{"compound": "(11-20)-oriented BaHfAu2Ga2 surface", "space_group": "P-6m2", "system": "6.7 Å thin film", "method": "HISS+SOC", "remark": "doubtful: it includes the strain energy of another functional's geometry", "E_surf [J m⁻²]": 1.29}
{"compound": "ordered In0.875Ga0.125Se", "space_group": "R3m", "method": "r²SCAN+D3(BJ)", "hole eff. mass (directional harmonic avg.) [m_e]": 0.230}
{"compound": "MnTi2O4", "space_group": "I41/amd", "system": "neutral Ti vacancy, 28-atom cell, from the pure elements", "method": "r2SCAN", "remark": "doubtful: it includes the strain energy of another functional's geometry", "formation energy E_f [eV]": 1.22}
{"compound": "InAl6P4As3", "space_group": "R3m", "system": "Ge at the P position (site 3 of 4), substitution level 1/12", "method": "PBEsol", "remark": "doubtful: it relaxed to a cell whose proportions differ from the given one's by over 8%", "calculated largest energy gap near the Fermi level [eV]": 0.996, "calculated gap between the highest occupied and lowest unoccupied levels [eV]": 0.000}
{"compound": "TaPt12In3", "space_group": "P4/mmm", "system": "Ge at the In position (site 1 of 2), substitution level 1/6", "method": "r2SCAN", "substitutional energy [eV]": 0.82}
{"compound": "NaCaYF6", "space_group": "P3", "system": "neutral F vacancy (next to 2 Ca, 8 F, 1 Na and 1 Y), 27-atom cell, from the pure elements", "method": "r2SCAN", "formation energy E_f [eV]": 7.02}
{"compound": "PdAl3", "space_group": "P21/m", "system": "Si substituting for Al (3-fold site), 1 in 36", "method": "vdW-DF2", "remark": "doubtful: it includes the strain energy of another functional's geometry", "substitutional energy [eV]": 1.51}
{"compound": "Ti2Co3NiSi3Ge", "space_group": "P1", "method": "r2SCAN", "mean atomic volume [Å³/atom]": 12.9}
{"compound": "(010)-oriented KBa2BiO5 surface", "space_group": "Immm", "system": "12.9 Å thin film", "method": "HISS+SOC", "calculated direct band gap [eV]": 3.164}
{"compound": "Ni5SiSe2", "system": "neutral vacant Se site in a sheet, 32-atom host supercell", "method": "r2SCAN", "calculated gap between the highest occupied and lowest unoccupied levels [eV]": 0.000}
{"compound": "HfZr3VN5", "space_group": "I4mm", "method": "r2SCAN", "remark": "not the ground state", "DOS within ~0.4 eV of EF [states/eV per atom]": 0.327, "spin polarization near EF [%]": 21.85, "maximum local spin moment [μB]": 1.991}
{"compound": "(010)-oriented ordered Rb0.5K0.5N2 surface", "space_group": "C2/m", "system": "4.4 Å thin film", "method": "LDA", "work function φ [eV]": 1.74}